According to DFT-PBEsol, a sheet of TiMoReS6 has a density of states within about 0.4 eV of the Fermi level of 0.204 states/eV per atom.
According to DFT (LDA), the point defect Si_Ge in cubic V6GeSb (Pm-3, no. 200) (1 out of 4) has a density of states within about 0.4 eV of the Fermi level of 1.183 states/eV per atom.